Relaxed structures from a DFT study of CH2CH2I adsorbed on Ir(111) precovered with 11.6 F per nm²

They can include metastable forms and reference structures, such as a clean host or a free molecule. Learned potentials proposed many of the starting structures, and made any amorphous part.

A slab (C2F12H4IIr96), relaxed in rev-vdW-DF2 with the first 64 atoms held:
115
Lattice="10.9144 0 0 -5.4572 9.4522 0 0 0 27.5" pbc="T T F"
Ir 1.364 0.788 6
Ir 4.093 0.788 6
Ir 6.822 0.788 6
Ir 9.55 0.788 6
Ir 0 3.151 6
Ir 2.729 3.151 6
Ir 5.457 3.151 6
Ir 8.186 3.151 6
Ir -1.364 5.514 6
Ir 1.364 5.514 6
Ir 4.093 5.514 6
Ir 6.822 5.514 6
Ir -2.729 7.877 6
Ir 0 7.877 6
Ir 2.729 7.877 6
Ir 5.457 7.877 6
Ir 0 0 8.228
Ir 2.729 0 8.228
Ir 5.457 0 8.228
Ir 8.186 0 8.228
Ir -1.364 2.363 8.228
Ir 1.364 2.363 8.228
Ir 4.093 2.363 8.228
Ir 6.822 2.363 8.228
Ir -2.729 4.726 8.228
Ir 0 4.726 8.228
Ir 2.729 4.726 8.228
Ir 5.457 4.726 8.228
Ir -4.093 7.089 8.228
Ir -1.364 7.089 8.228
Ir 1.364 7.089 8.228
Ir 4.093 7.089 8.228
Ir 0 1.575 10.456
Ir 2.729 1.575 10.456
Ir 5.457 1.575 10.456
Ir 8.186 1.575 10.456
Ir -1.364 3.938 10.456
Ir 1.364 3.938 10.456
Ir 4.093 3.938 10.456
Ir 6.822 3.938 10.456
Ir -2.729 6.301 10.456
Ir 0 6.301 10.456
Ir 2.729 6.301 10.456
Ir 5.457 6.301 10.456
Ir -4.093 8.665 10.456
Ir -1.364 8.665 10.456
Ir 1.364 8.665 10.456
Ir 4.093 8.665 10.456
Ir 1.364 0.788 12.684
Ir 4.093 0.788 12.684
Ir 6.822 0.788 12.684
Ir 9.55 0.788 12.684
Ir 0 3.151 12.684
Ir 2.729 3.151 12.684
Ir 5.457 3.151 12.684
Ir 8.186 3.151 12.684
Ir -1.364 5.514 12.684
Ir 1.364 5.514 12.684
Ir 4.093 5.514 12.684
Ir 6.822 5.514 12.684
Ir -2.729 7.877 12.684
Ir 0 7.877 12.684
Ir 2.729 7.877 12.684
Ir 5.457 7.877 12.684
Ir -1.365 2.371 14.87
Ir 1.386 2.376 14.912
Ir 4.104 2.365 14.949
Ir 6.823 2.37 14.939
Ir -2.726 4.725 14.941
Ir 0.008 4.726 14.941
Ir 2.742 4.729 14.949
Ir 1.369 7.075 14.943
Ir 4.105 7.088 14.946
Ir -5.436 9.444 14.878
Ir -2.719 9.446 14.943
Ir -0.004 9.45 14.941
Ir 2.719 9.44 14.891
Ir 5.47 4.727 14.959
Ir -4.083 7.081 14.953
Ir -1.361 7.075 14.952
Ir 0.006 1.58 16.999
Ir 2.715 1.573 17.091
Ir 5.475 1.567 17.095
Ir 8.2 1.566 17.069
Ir 1.368 3.927 17.096
Ir 4.107 3.935 17.099
Ir 6.854 3.917 17.107
Ir -2.716 6.278 17.108
Ir -0.001 6.282 17.096
Ir 2.748 6.316 17.096
Ir 5.463 6.32 17.106
Ir -4.119 8.684 17.09
Ir -1.372 8.662 17.092
Ir 1.369 8.656 17.074
Ir 4.096 8.69 17.076
Ir -1.332 3.869 17.168
F 2.665 1.577 19.004
F 5.503 1.553 19.003
F 4.118 3.932 18.992
F 6.774 3.908 19.025
F 1.483 3.973 19.013
F -2.726 6.29 19.015
F 0.035 6.328 19.009
F 5.451 6.347 19.01
F 2.777 6.362 19.003
F 1.359 8.63 19.018
F -1.381 8.664 18.989
F -4.226 8.76 19.012
C -1.257 3.692 19.283
I 8.925 0.701 19.502
H 0.338 2.172 19.621
H 8.627 3.893 19.611
H -0.617 4.548 19.57
C -0.675 2.475 19.923
H -0.732 2.498 21.024

A slab (C2F12H4IIr96), relaxed in rev-vdW-DF2 with the first 64 atoms held:
115
Lattice="10.9144 0 0 -5.4572 9.4522 0 0 0 27.5" pbc="T T F"
Ir 1.364 0.788 6
Ir 4.093 0.788 6
Ir 6.822 0.788 6
Ir 9.55 0.788 6
Ir 0 3.151 6
Ir 2.729 3.151 6
Ir 5.457 3.151 6
Ir 8.186 3.151 6
Ir -1.364 5.514 6
Ir 1.364 5.514 6
Ir 4.093 5.514 6
Ir 6.822 5.514 6
Ir -2.729 7.877 6
Ir 0 7.877 6
Ir 2.729 7.877 6
Ir 5.457 7.877 6
Ir 0 0 8.228
Ir 2.729 0 8.228
Ir 5.457 0 8.228
Ir 8.186 0 8.228
Ir -1.364 2.363 8.228
Ir 1.364 2.363 8.228
Ir 4.093 2.363 8.228
Ir 6.822 2.363 8.228
Ir -2.729 4.726 8.228
Ir 0 4.726 8.228
Ir 2.729 4.726 8.228
Ir 5.457 4.726 8.228
Ir -4.093 7.089 8.228
Ir -1.364 7.089 8.228
Ir 1.364 7.089 8.228
Ir 4.093 7.089 8.228
Ir 0 1.575 10.456
Ir 2.729 1.575 10.456
Ir 5.457 1.575 10.456
Ir 8.186 1.575 10.456
Ir -1.364 3.938 10.456
Ir 1.364 3.938 10.456
Ir 4.093 3.938 10.456
Ir 6.822 3.938 10.456
Ir -2.729 6.301 10.456
Ir 0 6.301 10.456
Ir 2.729 6.301 10.456
Ir 5.457 6.301 10.456
Ir -4.093 8.665 10.456
Ir -1.364 8.665 10.456
Ir 1.364 8.665 10.456
Ir 4.093 8.665 10.456
Ir 1.364 0.788 12.684
Ir 4.093 0.788 12.684
Ir 6.822 0.788 12.684
Ir 9.55 0.788 12.684
Ir 0 3.151 12.684
Ir 2.729 3.151 12.684
Ir 5.457 3.151 12.684
Ir 8.186 3.151 12.684
Ir -1.364 5.514 12.684
Ir 1.364 5.514 12.684
Ir 4.093 5.514 12.684
Ir 6.822 5.514 12.684
Ir -2.729 7.877 12.684
Ir 0 7.877 12.684
Ir 2.729 7.877 12.684
Ir 5.457 7.877 12.684
Ir 5.449 0.012 14.902
Ir 8.209 0.009 14.919
Ir -1.357 2.358 14.948
Ir 4.093 2.361 14.946
Ir 6.829 2.36 14.943
Ir -2.723 4.721 14.943
Ir 0 4.704 14.914
Ir 2.735 4.721 14.94
Ir 5.464 4.726 14.944
Ir -4.089 7.097 14.942
Ir -1.372 7.092 14.886
Ir 1.378 7.082 14.875
Ir 4.101 7.09 14.941
Ir -2.728 9.448 14.941
Ir 1.373 2.354 14.955
Ir -5.444 9.45 14.956
Ir 0 6.322 17.022
Ir 1.354 8.647 17.024
Ir 0.012 1.569 17.097
Ir 2.753 1.558 17.1
Ir 5.467 1.553 17.09
Ir 8.183 1.554 17.093
Ir 4.089 3.947 17.087
Ir 6.83 3.939 17.086
Ir -1.344 3.951 17.094
Ir 1.36 3.962 17.091
Ir -2.703 6.302 17.149
Ir 2.692 6.325 17.084
Ir 5.458 6.304 17.088
Ir -4.053 8.657 17.107
Ir 4.078 8.657 17.096
Ir -1.29 8.62 17.171
F 8.166 1.517 18.999
F 0.013 1.569 18.991
F 2.74 1.594 19.009
F 5.497 1.656 19.003
F -1.297 3.894 19.017
F 6.81 3.911 19.01
F 1.347 3.995 18.998
F 4.08 3.961 18.984
F 5.42 6.298 19.014
F 2.564 6.4 19.007
F -4.092 8.712 19.028
F 4.052 8.656 19
C -0.955 8.585 19.276
H -0.001 9.11 19.467
H -0.124 6.557 19.598
H -1.767 9.231 19.645
I -2.766 6.223 19.777
C -0.885 7.266 19.982
H -0.735 7.38 21.068
